BN (boron nitride) (F4̄3m), defect pair of a sulfur dopant on a nitrogen site and a missing boron atom, charge -1, spin 1/2, about C3v symmetry, nucleus: B with 4 N at 1.51 to 1.60 Å, 3.52 Å from the atom with the most spin, mean of 3 alike by r2SCAN on HSE06 geometries (remark: in a test radical the isotropic part was over 25% off the all-electron value) → isotropic component of the boron-11 hyperfine interaction -0.83 MHz, b(¹¹B) (A∥ = a + 2b) 1.50 MHz
gaseous CoCp(thf), name: (cyclopentadienyl)(tetrahydrofuran)cobalt by binary-encounter-Bethe (BEB) theory on Hartree-Fock orbitals with an ωB97M-V threshold (remark: not checked against measurements) → σ_max (total electron-impact ionization) 26.0 Å², electron ionization (EI) cross-section peak energy 82 eV